Computed values

[r²SCAN] Nb1 O6 Sr2 Zr1 (space group P4/mmm): density of states within about 0.2 eV of the Fermi level = 0.263 states/eV per atom